Calculated properties

DFT-r2SCAN run on Cd3ZnTe4 (space group R3m) finished: calculated minimum direct energy gap = 1.133 eV